{"compound": "CsKTcO4", "space_group": "P21/m", "method": "r2SCAN", "m*h,b [m0]": 7.7}